Compound & Symmetry & Theory & Density [g/cm^3] & E_coh [eV/atom] & Total density of states (TDOS) at EF [per eV per atom] \\
\hline
Zr12Pd8N9 & R-3, #148 & r2SCAN & 8.48 & 6.34 & 0.341 \\